First-principles data

(01-11) Cs6OCl4 surface (R-3c, rhombohedral)
functional: r²SCAN+rVV10
surface energy: 0.29 J/m2

1T-germanium ditelluride (P-3m1, trigonal)
functional: r²SCAN+rVV10
density: 6.39 g/cm³
energy above competing phases: 128 meV/atom
cohesive energy: 2.92 eV/atom
states at Fermi level: 0.61 per eV per atom

Pr2CuAg (P4/mmm), (103) surface
functional: r²SCAN
work function: 2.98 eV

Ba15CaTe8O40 (P1, triclinic)
functional: r²SCANh
magnetic moment: 0.00 μB/atom